[r²SCAN on r²SCAN+rVV10 geometries] hydroxylated monoclinic HfO2(-111) surface (2.3 terminal OH/nm², 2.3 bridging OH/nm²), O atom (in C8H19HfO3; bonded to H and Hf, and to Hf of the surface) of the adsorbed product of the step O-Hf(OtBu)3* + H2O → O-Hf(OH)(OtBu)2* + tBuOH (earlier: Hf(OtBu)4 binds at O-H and loses OtBu as tBuOH), surface concentration Γ = 0.76 nm⁻² (remark: the product may have lower forms): Bader charge of O (ground state) = -1.32 e, Bader charge of O (with the core hole, counting its charge) = -0.81 e, adsorbate's gain of Bader electrons with the core hole (which overstates the charge transfer) = 0.21